First-principles data

mBJ run on monoclinic ordered Mg0.4Zn0.6O (Cm), +1.5% strain along [100], no Poisson relaxation finished: theoretical E_gap = 3.37 eV; vs observed: Mg0.4Zn0.6O (alloy, wurtzite, P63mc): optical gap 4.35 eV (film, 298 K, approximate, excitonic absorption edge, barrier layers, optical transmittance)
PBE+D3 run on cubic ordered AlSb0.75P0.25 (P-43m), uniaxial [111] strain of +1% finished: theoretical E_gap = 0.79 eV
PBEsol run on orthorhombic O8SiSnZr2 (Cmm2) finished: theoretical E_gap = 2.79 eV
revPBE+D3(BJ) run on orthorhombic N2SnZn (Pna21) finished: theoretical E_gap = 0.34 eV